Simulation summary

[PBE] In6TeSe3S2, isolated sheet (remark: doubtful): valence band maximum below the vacuum level = 6.07 eV
[PET-OMAD-S (machine-learned potential)] MgGeAs2 (I-42d): elastic constant C44 = 32.49 GPa, isotropic Poisson ratio (VRH) = 0.305, polycrystalline P-wave velocity = 4.593 km s⁻¹, vt (polycrystal) = 2.431 km s⁻¹, Debye temperature (elastic) = 278.0 K
[MS2] In3P2As (I-4m2, No. 119): hole effective mass (harmonic mean over directions) = 0.138 m0
[MS2] WReSe4, isolated sheet: vacuum work function = 4.39 eV
[PBEsol] Al3B3N5P (Amm2, No. 38): hole effective mass (harmonic mean over directions) = 1.438 m0
[r2SCAN] ordered Ga2P0.5Sb0.5Bi (I-42m, No. 121), under 1 GPa: theoretical Eg = 0.00 eV
[AM05] Li2Ga5 (P4/mbm, No. 127): formation energy = -0.18 eV/atom
[GFN1-xTB (tight binding)] ordered Ge0.25Si0.75 (P3m1, No. 156): atomic volume = 22.6 Å³/atom